First-principles data

* NbMoN₂ (P6̄m2): GGA-PBEsol E_f -0.82 eV atom⁻¹
* TlGaSSe (P-3m1): PBE+D3(BJ) E_f -0.34 eV atom⁻¹